Calculated properties

Q: What does PBEsol give for Cs2AuBi in Cmcm?
A: The formation energy is -0.42 eV/atom.

Q: What does PBEsol+DMFT give for trigonal Ni2Ga2Al in #164 (+0.5% isotropic strain within the (0001) plane)?
A: The largest lasting moment of a d shell in the paramagnet is 0.032 μB, the largest instantaneous moment of a d shell is 0.954 μB and the mass enhancement of the quasiparticles is 1.127.

Task: estimate the MACE-MPA-0 (machine-learned potential) result for orthorhombic Zr2Ni2Sn in #65 (remark: without LO-TO splitting).
Answer: highest zone-center phonon 230 cm-1

Task: estimate the HSE06 result for VGaCo2 in P4/mmm.
Answer: density of states within about 0.2 eV of the Fermi level 0.327 states/eV per atom, spin polarisation near the Fermi level 57.90 % and largest spin moment on one atom 1.446 μB

Task: estimate the r2SCAN result for CsAsS2 in R-3m.
Answer: theoretical band gap 1.07 eV

Q: What does LAK give for Ca2HfOS3 in Immm?
A: The volume is 21.2 Å³/atom.

Task: estimate the PBEsol result for tetragonal Zr3AuZn2 in #99.
Answer: volume 18.5 Å³/atom

Q: What does PBEsol give for monoclinic ordered Ba0.5Sr0.5Ta2O6 in #10 (remark: doubtful)?
A: The hole mass (harmonic mean over directions) is 1.718 m_e.

Task: estimate the GW (G₀W₀@HSE06) result for CaZnOS in P3m1.
Answer: theoretical band gap 4.61 eV
Experiment gives CaZnOS (hexagonal, P63mc) a band gap of 3.7 eV.

Task: estimate the PBEsol result for triclinic BeAg2SnTe3Se in #1.
Answer: formation energy -0.19 eV/atom

Q: What does PBEsol give for tetragonal MgScHf2N in #123?
A: The resistivity times mean free path, ρλ (in the basal plane) is 15.58 10⁻¹⁶ Ω m², the resistivity times mean free path, ρλ (along c) is 13.82 10⁻¹⁶ Ω m², the Poisson's ratio (Hill average) is 0.227, the longitudinal speed of sound in a polycrystal is 5.382 km/s, the transverse speed of sound in a polycrystal is 3.199 km/s and the elastic Debye temperature is 406.8 K.

Task: estimate the r2SCAN result for tetragonal SrIrGe3 in #107 (at the lattice parameters of SrNiGe3).
Answer: resistivity from phonons at 300 K (in the basal plane) 27.07 μΩ cm, resistivity from phonons at 300 K (along c) 18.15 μΩ cm, electron-phonon coupling constant λ 0.378 and electrons' mean free path at 300 K 9.326 nm

Task: estimate the vdW-DF2 result for monoclinic ordered Cd0.25Zn0.75Se in #6.
Answer: formation energy -0.70 eV/atom

Task: estimate the r2SCAN result for trigonal Co2Zn2Ge in #164 (uniaxially strained by -1.6% along [11-20]).
Answer: lowest optical phonon at the zone centre (negative if imaginary) 116.6 cm⁻¹

Q: What does PBEsol give for tetragonal BaGa3Cd in #107?
A: The formation energy is -0.40 eV/atom.

Task: estimate the PBEsol result for trigonal La2Pd3NiAl2 in #156.
Answer: elastic constant C33 112.4 GPa, elastic constant C44 28.39 GPa, Poisson's ratio (Hill average) 0.333, longitudinal speed of sound in a polycrystal 4.267 km/s, transverse speed of sound in a polycrystal 2.133 km/s and elastic Debye temperature 264.3 K

Task: estimate the PET-OMAD-S (machine-learned potential) result for trigonal SrLaAl2Si2 in #164 (remark: without LO-TO splitting).
Answer: highest zone-center phonon 417 cm-1

Task: estimate the PBEsol+SOC result for tetragonal MnReRh4Al6 in #139.
Answer: density of states within about 0.4 eV of the Fermi level 0.400 states/eV per atom, largest spin moment on one atom 2.684 μB and largest orbital moment on one atom, in size 0.112 μB

Task: estimate the PBEsol result for orthorhombic ordered Ge0.25Sn0.625Si0.125 in #35 (+3% isotropic strain within the (001) plane).
Answer: volume 32.1 Å³/atom

Task: estimate the PET-OMat-S (machine-learned potential) result for AuCu3 in Pmmm (remark: without LO-TO splitting).
Answer: highest zone-center phonon 217 cm-1

Task: estimate the rVV10 result for trigonal LuGeTe3 in #162.
Answer: density 6.262 g/cm³, mean distance to the nearest neighbour 2.696 Å, lattice constant a 7.318 Å, lattice constant c 7.209 Å and mean distance from the Lu site to its 6 nearest neighbours 3.084 Å

Q: What does r²SCAN-L give for Zr3NbZn2 in P4/mmm?
A: The formation energy is -0.16 eV/atom.

Task: estimate the HSE06 result for trigonal KRhS2 in #164.
Answer: lowest optical phonon at the zone centre (negative if imaginary) 103.0 cm⁻¹

Q: What does r2SCAN give for orthorhombic Hf2MoN3 in #71 (remark: without LO-TO splitting)?
A: The highest zone-center phonon is 563 cm-1.

Q: What does HSE06 give for rhombohedral Ag6As2O6SeS in #146?
A: The volume is 18.5 Å³/atom.

Q: What does HSE06 give for rhombohedral ordered Mg0.5Cd0.5O in #166 (remark: doubtful: it includes the strain energy of another functional's geometry)?
A: The formation energy is -1.89 eV/atom.

Q: What does r2SCAN give for hexagonal Zr2NbC in #187?
A: The formation energy is -0.44 eV/atom.

Q: What does LAK give for InGaAl2Sb4 in P-4m2 (at 3 GPa)?
A: The volume is 30.6 Å³/atom.

Task: estimate the PBEsol result for orthorhombic RbAg2F3 in #71 (at the lattice parameters of RbNa2F3).
Answer: density of states within about 0.2 eV of the Fermi level 0.136 states/eV per atom

Q: What does r2SCAN give for trigonal ordered ZnS0.25Se0.5Te0.25 in #156?
A: The hole mass (harmonic mean over directions) is 0.321 m_e.

Q: What does optB86b-vdW give for ZrMoW2N2 in Amm2?
A: The density of states within about 0.2 eV of the Fermi level is 0.621 states/eV per atom.

Task: estimate the r2SCAN result for trigonal InGa5P3Sb3 in #156 (external pressure of 3 GPa).
Answer: lowest optical phonon at the zone centre (negative if imaginary) 24.91 cm⁻¹